Calculated properties

formula; symmetry; theory; result
C10H10Br2Cl4CoN2; P-1; r2SCAN+rVV10; "nearest neighbours (N–H) 1.03 Å; nearest neighbours (H–C) 1.08 Å; nearest neighbours (C–C) 1.38 Å; nearest neighbours (C–Br) 1.88 Å; nearest neighbours (H–Cl) 2.07 Å; nearest neighbours (Co–Cl) 2.25 Å"
tetragonal Au1 Ge4 Pd3 Sr2; P-4m2; DFT-r2SCAN; "plasma frequency 4.94 eV; rms Fermi velocity 6.64 ×10⁵ m/s; resistivity times mean free path 13.9 ×10⁻¹⁶ Ω m²; lowest plasma frequency 3.21 eV; highest plasma frequency 5.61 eV; resistivity times mean free path along best axis 10.6 ×10⁻¹⁶ Ω m²"
Ca3ZnAl4; Pmmn; DFT-r2SCAN; "unscreened plasma energy of free electrons 2.64 eV; least unscreened plasma energy over polarisations 1.72 eV; lowest plasmon 12.04 eV; plasmonic quality −ε1/ε2 at 633 nm 0.07; sunlight absorbed by an opaque piece 44 %; daylight through a 10 nm film 22 %"
monoclinic Cu1 Mn1 Se2 Te1 Tl1; P21/m; DFT-r2SCAN; "magnetisation 0.25 T; spin polarisation at Fermi level 48 %"
CrRhAl2; Fm-3m; DFT-r2SCAN; magnetic moment 0.81 μB/atom
orthorhombic Cl1 O4 P1 U1; Cmcm; DFT-HSE06; computed least direct gap 3.12 eV
K2PmYO4; P2/m; DFT-r2SCAN; "electron mass (at 17° from c) 0.64 m_e; electron mass (at 17° from the normal to the bc plane) 0.78 m_e; electron mass (along b) 0.79 m_e"
monoclinic Bi3 Ce1 S6; P21/m; r2SCAN+rVV10; "mean Bader charge (Ce) 1.89 e; mean Bader charge (Bi) 1.38 e; mean Bader charge (S) -1.00 e"